* LaYScGaC (Pmmm), 1 + 1 superlattice: r2SCAN N(E) within ~0.4 eV of EF 0.464 states/eV per atom
* RhAl2 (Fm-3m): TASK N(E) within ~0.4 eV of EF 0.402 states/eV per atom
* TaNbSe2S2 (Cm), 1 + 1 superlattice: r2SCAN+D3(BJ) N(E) within ~0.4 eV of EF 0.488 states/eV per atom
* MoSi2-type AlAu2: optPBE-vdW N(E) within ~0.4 eV of EF 0.242 states/eV per atom, Hill-averaged shear modulus GH 21.32 GPa, VRH Young's modulus 60.44 GPa, C11 134.8 GPa, C12 107.7 GPa, C13 113.9 GPa